DFT results

Compound & Space group & Theory & Film extinction coefficient at 248 nm & Film n at 248 nm \\
\hline
In4SnBi4 & I4/m & r2SCAN+rVV10, with independent particles & 2.71 & 0.51 \\
KSrPb2Hf2TiTaS12 & Pm & r2SCAN with the gap of HSE06, with independent particles & 1.59 & 2.71 \\
tetragonal PbCa₂SrTe₄ & P4/mmm & r2SCAN+rVV10 with the gap of HSE06, with independent particles & 1.90 & 2.46 \\
rhombohedral AuSiP & R3m & r2SCAN with the gap of HSE06, with independent particles & 2.53 & 3.07 \\
SrLa2Se2S2 & Pnma & r2SCAN with the gap of HSE06, with independent particles & 1.28 & 2.64 \\
monoclinic TlSbO₂ & C2/c & r2SCAN with the gap of HSE06, with independent particles & 1.41 & 2.74 \\
monoclinic Ti₂PbSrS₆ & P2₁/m & r2SCAN with the gap of HSE06, with independent particles & 1.90 & 2.74 \\
orthorhombic Ir₃Os₃SrBa₂B₆ & F222 & r2SCAN, with independent particles & 1.76 & 2.08 \\
β-Bi₂O₃ & - & r2SCAN with the gap of HSE06, with independent particles & 1.16 & 3.05 \\
tetragonal MgLi₂SiTe₄ & I4̄ & r2SCAN with the gap of HSE06, with independent particles & 1.54 & 2.88 \\
Li4PbTe3 & R-3m & r2SCAN+rVV10 with the gap of HSE06, with independent particles & 2.06 & 1.43 \\
orthorhombic BeHg₂Te₃ & Imm2 & r2SCAN with the gap of HSE06, with independent particles & 1.59 & 2.42 \\
HgTe & F-43m & r2SCAN, with independent particles & 1.73 & 1.93 \\
tetragonal TiSc₂CN₂ & I4/mmm & r2SCAN, with independent particles & 1.56 & 2.53 \\
Ba4CoOs2O12 & R-3m & r2SCAN, with independent particles & 0.43 & 1.65 \\
rhombohedral ReIn₆O₁₂ & R3̄ & r2SCAN with the gap of HSE06, with independent particles & 1.15 & 2.05 \\
orthorhombic Os₂RuB₆ & Pmmn & r2SCAN, with independent particles & 2.41 & 3.08 \\
cubic HfPt₆O₈ & Fm3̄m & r2SCAN with the gap of HSE06, with independent particles & 1.23 & 2.55 \\
hexagonal Hf₄AsN₄Br₂ & P6₃/mmc & r2SCAN+D4, with independent particles & 1.44 & 2.82 \\
tetragonal Pd₂Ta₃Se & P4/nmm & r2SCAN, with independent particles & 2.50 & 2.39 \\
rhombohedral ScCo₆Cu₇O₁₄ & R3̄ & r2SCAN+U with the gap of HSE06, with independent particles & 1.79 & 2.85 \\
triclinic ordered LiIn₀.₁₂₅Ga₀.₈₇₅Te₂ & P1 & r2SCAN+rVV10 with the gap of HSE06, with independent particles & 1.53 & 2.90 \\
hexagonal TaSnS₂ & P6̄m2 & r2SCAN, with independent particles & 1.56 & 2.76 \\
orthorhombic Al₃Te₅ & Pnnm & r2SCAN with the gap of HSE06, with independent particles & 2.05 & 2.98 \\